Computed values

| Formula | Symmetry | Case | Functional | Theoretical band gap [eV] |
|---|---|---|---|---|
| rhombohedral AlCoAcLaO6 | #146 | no spin | DFT-r2SCAN | 1.64 |
| monoclinic V2Cr2In3KCl12 | #5 | - | DFT-r2SCAN | 0.82 |
| orthorhombic WVNaRb4O4F8 | #25 | - | DFT-HSE06 | 4.82 |
| monoclinic Zr2Cu3LiO6 | #12 | - | DFT-r2SCAN | 2.44 |
| tetragonal Ti2SrBa2O7 | #129 | - | DFT-HSE06 | 3.36 |
| rhombohedral CuZr28C24 | #148 | no spin | DFT-r2SCAN | 0.00 |
| orthorhombic Zn3O2H2Se2 | #43 | - | DFT-HSE06 | 1.90 |
| cubic TaAlAgLaO6 | #216 | - | DFT-HSE06 | 4.20 |
| triclinic Re3Mo3LiTe8 | #1 | - | DFT-HSE06 | 1.07 |
| MgGeSb2 | I-42d | - | HSEsol | 1.04 |
| tetragonal RbGdSiC4N8 | #82 | - | DFT-HSE06 | 5.61 |
| rhombohedral Tl3Sb3O11 | #148 | - | DFT-r2SCAN | 0.46 |